Task: estimate the PET-MAD-S 1.6 (machine-learned potential) result for In5GaSb6 [No. 21].
Answer: wavenumber of the lowest-lying optical phonon at the Brillouin zone centre (negative if imaginary) 44.24 cm-1

Task: estimate the PET-OMat-S (machine-learned potential) result for LaLuSb2 [P4/mmm].
Answer: wavenumber of the lowest-lying optical phonon at the Brillouin zone centre (negative if imaginary) 48.28 cm-1

Task: estimate the PBEsol result for NiAuCu2In8 [No. 139].
Answer: wavenumber of the lowest-lying optical phonon at the Brillouin zone centre (negative if imaginary) 68.16 cm-1

Q: What does BEEF-vdW give for NaSrTiNbO6 [No. 216]?
A: The wavenumber of the lowest-lying optical phonon at the Brillouin zone centre (negative if imaginary) is -184.8 cm-1.

Task: estimate the MACE-MPA-0 (machine-learned potential) result for Hf2ZnAl [No. 47].
Answer: wavenumber of the lowest-lying optical phonon at the Brillouin zone centre (negative if imaginary) 64.36 cm-1

Task: estimate the PET-OMat-S (machine-learned potential) result for FeCoNi2 [No. 44].
Answer: wavenumber of the lowest-lying optical phonon at the Brillouin zone centre (negative if imaginary) 153.2 cm-1

Task: estimate the HSE06 result for HfNbZn6 [No. 123].
Answer: wavenumber of the lowest-lying optical phonon at the Brillouin zone centre (negative if imaginary) 104.8 cm-1

Q: What does PBEsol give for Cs4Sr2Cl4IBr3 [No. 38]?
A: The wavenumber of the lowest-lying optical phonon at the Brillouin zone centre (negative if imaginary) is -25.89 cm-1, the strong-absorption edge at α = 10 × 10⁴ cm⁻¹ is 5.259 eV and the n at 193 nm is 2.133.

Q: What does PBEsol give for CoCuAl2 [No. 123] (on the lattice of RuCuAl2)?
A: The wavenumber of the lowest-lying optical phonon at the Brillouin zone centre (negative if imaginary) is 138.8 cm-1.

Q: What does PET-OMat-S (machine-learned potential) give for TiMnAu4Zn2 [No. 123]?
A: The wavenumber of the lowest-lying optical phonon at the Brillouin zone centre (negative if imaginary) is -25.68 cm-1.

Q: What does EAM (force field) give for Pt5Ni3 [No. 65]?
A: The wavenumber of the lowest-lying optical phonon at the Brillouin zone centre (negative if imaginary) is 58.90 cm-1.

Task: estimate the PBEsol result for V5W2 [R-3m].
Answer: wavenumber of the lowest-lying optical phonon at the Brillouin zone centre (negative if imaginary) 139.1 cm-1

Task: estimate the PET-OMAD-S (machine-learned potential) result for AgSnSb [No. 156].
Answer: wavenumber of the lowest-lying optical phonon at the Brillouin zone centre (negative if imaginary) 83.95 cm-1

Task: estimate the r2SCAN result for TaMn4Au [No. 216] (remark: doubtful).
Answer: wavenumber of the lowest-lying optical phonon at the Brillouin zone centre (negative if imaginary) -69.73 cm-1

Q: What does PET-OMat-S (machine-learned potential) give for AuNiIn2 [P3m1]?
A: The wavenumber of the lowest-lying optical phonon at the Brillouin zone centre (negative if imaginary) is 44.59 cm-1.

Q: What does MACE-MPA-0+D3(BJ) (machine-learned potential) give for CH3SiNO [No. 62] (at 4 GPa)?
A: The wavenumber of the lowest-lying optical phonon at the Brillouin zone centre (negative if imaginary) is 71.97 cm-1.

Task: estimate the SevenNet-l3i5 (machine-learned potential) result for MoPtCo [No. 65].
Answer: wavenumber of the lowest-lying optical phonon at the Brillouin zone centre (negative if imaginary) 58.46 cm-1

Q: What does PET-OMat-S (machine-learned potential) give for CrPd3As2 [Ibam]?
A: The wavenumber of the lowest-lying optical phonon at the Brillouin zone centre (negative if imaginary) is -32.33 cm-1.

Q: What does PET-OMat-S (machine-learned potential) give for CoAlF6 [No. 148]?
A: The wavenumber of the lowest-lying optical phonon at the Brillouin zone centre (negative if imaginary) is 108.5 cm-1.

Q: What does rev-vdW-DF2 give for NaCl-type lutetium monobismuthide (-1% uniaxial strain along [001]) (remark: doubtful: the pseudopotential, basis or grid may have caused an error)?
A: The wavenumber of the lowest-lying optical phonon at the Brillouin zone centre (negative if imaginary) is 115.8 cm-1.

Q: What does PBEsol give for Mg4Au3Pb [No. 166]?
A: The wavenumber of the lowest-lying optical phonon at the Brillouin zone centre (negative if imaginary) is 38.24 cm-1.

Q: What does PBEsol give for MgIn2Se2Te2 [No. 5]?
A: The wavenumber of the lowest-lying optical phonon at the Brillouin zone centre (negative if imaginary) is 50.57 cm-1.

Q: What does PBEsol give for PbSnZnTe3 [I4mm]?
A: The wavenumber of the lowest-lying optical phonon at the Brillouin zone centre (negative if imaginary) is -91.35 cm-1.

Q: What does PBEsol give for Zr6MnSn2 [P-62m]?
A: The wavenumber of the lowest-lying optical phonon at the Brillouin zone centre (negative if imaginary) is 71.58 cm-1.